Calculated properties

LAK predicts that MoReS4 [P-6m2] has a net magnetic moment μ of 0.17 Bohr magnetons per atom. r2SCAN+SOC predicts that Pb3SnSe2Te2 [P4/mmm] (remark: doubtful: it includes the strain energy of another functional's geometry) has a formation energy of -0.46 eV per atom. B1WC predicts that InB2N3 [P63/m] (at 2 GPa) has a computed VBM–CBM gap of 2.83 eV. MS1 predicts that TiCrNb2C4 [C2/m] has a net magnetic moment μ of 0.26 Bohr magnetons per atom. GW (G0W0 from r2SCAN) gives SbInO3 [Pnma] a computed minimum direct band gap of 3.059 eV. AM05 gives Hf4CO [Cmmm] (remark: doubtful: it includes the strain energy of another functional's geometry) a formation energy of -1.25 eV per atom. mTASK predicts that RuInO4 [P21/c] has a net magnetic moment μ of 0.50 Bohr magnetons per atom. MS0 predicts that YAlCO [R-3m] (ε_[11-20] = -0.8%, uniaxial) has a harmonic mean of the directional hole effective masses of 0.416 m₀. HSE06 gives ordered Mg0.5Zn0.5S0.5Se0.5 [R3m] a computed VBM–CBM gap of 2.80 eV. r2SCAN predicts that Pt4Ni5 [C2/m] (ISPIN = 1) has a mean density of states in a window of roughly ±0.4 eV centred on E_F of 1.803 states/eV per atom. GW (G0W0 from HSE06) gives β-acetonitrile (C2H3N) (at p = 6 GPa) a computed minimum direct band gap of 10.05 eV. r2SCAN gives InMnVF6 [P312] a formation energy of -2.78 eV per atom. SevenNet-0 (machine-learned potential) predicts that Mg6Rh2Pt [P-3m1] has a formation energy of -0.49 eV per atom. MACE-MPA-0+D3(BJ) (machine-learned potential) predicts that SrCuInS3 [Cmcm] (ε_[001] = -1.5%, uniaxial) has a volume of 20.1 Å3/atom. AM05 gives Np [P4/nmm] (remark: doubtful) a Fermi-surface average of v_F of 2.103 10⁵ m/s. r2SCAN predicts that WSi2C3 [Cmc21] has a mean density of states in a window of roughly ±0.4 eV centred on E_F of 0.225 states/eV per atom.